1. MgCdMn2Te4 [R3m, No. 160]: MACE-MPA-0 (machine-learned potential) (remark: not the ground state) ΔEf -0.42 eV atom⁻¹
2. TaVCo6 [Pmm2]: GGA-PBEsol ΔEf -0.17 eV atom⁻¹